First-principles data

According to r2SCAN, a Sc2Ti3B2C4(10-10) slab (P6_3/mmc) has an electron work function of 3.67 eV. At the r2SCAN+rVV10 level, Ba2CaCu2Si2 (P-3m1) shows a largest atom-resolved magnetic moment of 0.06 μ_B and a μ_0M_s of 0.05 T. According to r2SCAN, against HSE06's band edges, Al-site Be in NdAlO3 (R-3c) (remark: 4f levels left out) has a dopant acceptor ionization energy EA − EV of 0.95 eV and a depth of the defect's deepest level from the nearer band edge of 0.95 eV. According to rev-vdW-DF2, Bi2Te2S (P6_3mc) has a total magnetic moment per atom of 0.00 μB per atom. According to PBEsol, Lu2YSiC (Cmcm) has a ρ of 8.05 g/cm³, a decomposition energy (negative if stable) of 47 meV per atom and a density of states at the Fermi level of 0.64 per eV per atom. At the r2SCAN+rVV10 level, the (110) surface of Zr2As (P4/nmm) shows an electron work function of 3.63 eV. At the an optimally tuned hybrid level, AlF3 (Pm-3m) shows a calculated band-gap energy of 14.25 eV. As measured, AlF3 (R-3c) has a band gap of 11.0 eV (approximate value). According to r2SCAN, ThTiO4 (I4_1/a) has an incompressibility of 176 GPa. At the OFR2 level, B2 HfCo (remark: the magnetic order is undecided) shows a largest atom-resolved magnetic moment of 1.22 μ_B, a μ_0M_s of 0.36 T and a spin polarization ratio at the Fermi energy (absolute value) of 64 %. At the r2SCAN+rVV10 level, a MnCr6Hf4VO32(001) slab (Cm) shows an ionization energy (IE) calculated with a semilocal XC functional of 8.53 eV and a CBM depth below vacuum (semi-local functional) of 7.53 eV. At the r2SCAN level, Na3MnCr3S8 (R-3m) (remark: the magnetic order is undecided) shows a largest atom-resolved magnetic moment of 3.20 μ_B, a μ_0M_s of 0.50 T and a lowest energy among non-FM spin configurations, referenced to FM of 0.0 meV per magnetic atom. According to r2SCAN, Li6ThZr2N6 (P-31m) has a modulus of rigidity of 94 GPa and an E-modulus of 229 GPa.